With r2SCAN+D3(BJ), we obtain for rhombohedral KNbO3 (space group R3m, #160) (-4.5% (11-20) biaxial strain, out-of-plane dimension fixed) an elastic strain energy of 67.77 meV/atom and an average of the two in-plane principal stresses (tension taken as positive) of -22.14 GPa.

Calculations on Ir6NiRu (space group Cmmm, #65) (ε_biax = -1.2% in the (001) plane) with PBEsol yield an elastic strain energy of 9.710 meV/atom and an average of the two in-plane principal stresses (tension taken as positive) of -9.462 GPa.

With OFR2, we obtain for Ir3Pt2Al5 (space group P4/mmm) (+1% biaxial strain in the (001) plane) (remark: doubtful) an elastic strain energy of 1.846 meV/atom.

Calculations on HgCdSeTe (space group P3m1, #156) (under uniaxial strain of -1.2% in the [1-100] direction) with PBEsol yield an elastic strain energy of 0.492 meV/atom and a uniaxial tensile stress (negative in compression) of -0.418 GPa.

Calculations on FeRhNi4 (space group Amm2) (+2% biaxial strain in the (001) plane) with PET-OMat-S (machine-learned potential) yield an elastic strain energy of 9.089 meV/atom and an average of the two in-plane principal stresses (tension taken as positive) of 6.097 GPa.

Calculations on wolframite NiWO4 (ε_biax = -2% in the (010) plane) with SevenNet-0 (machine-learned potential) yield an elastic strain energy of 5.857 meV/atom and an average of the two in-plane principal stresses (tension taken as positive) of -4.234 GPa.

With r2SCAN, we obtain for CaFeNiSi2 (space group I-4m2) (-1% biaxial strain in the (001) plane) an elastic strain energy of 2.582 meV/atom and an average of the two in-plane principal stresses (tension taken as positive) of -2.765 GPa.

Calculations on PuIr3B2 (space group P6/mmm, #191) (ε_biax = +1.6% in the (0001) plane) with MACE-MPA-0 (machine-learned potential) yield an elastic strain energy of 8.750 meV/atom and an average of the two in-plane principal stresses (tension taken as positive) of 6.363 GPa.

With PET-OMat-S (machine-learned potential), we obtain for Cs2Li2RhO4 (space group Immm, #71) (ε_biax = +2% in the (001) plane) an elastic strain energy of 4.989 meV/atom and an average of the two in-plane principal stresses (tension taken as positive) of 2.213 GPa.

Calculations on In3Ga4P3Sb4 (space group R3m, #160) (under uniaxial strain of +1.5% in the [0001] direction) with BEEF-vdW yield an elastic strain energy of 1.677 meV/atom and a uniaxial tensile stress (negative in compression) of 1.276 GPa.

With MACE-MPA-0 (machine-learned potential), we obtain for Ir5CuAl4 (space group P4/mmm, #123) (ε_biax = -1.5% in the (001) plane) an elastic strain energy of 6.568 meV/atom and an average of the two in-plane principal stresses (tension taken as positive) of -5.090 GPa.

Calculations on Al4PAsSb2 (space group Cm, #8) (under uniaxial strain of +3% in the [001] direction) with MACE-MPA-0 (machine-learned potential) yield an elastic strain energy of 5.492 meV/atom and a uniaxial tensile stress (negative in compression) of 2.311 GPa.